Computed values

According to r²SCAN, monoclinic Fe$_{2}$SbS$_{3}$ (#6) has a DOS(E$_{F}$) of 0.22 per eV per atom.

According to r²SCAN, orthorhombic Sc$_{2}$ZrCo (#62) has a DOS(E$_{F}$) of 1.02 per eV per atom.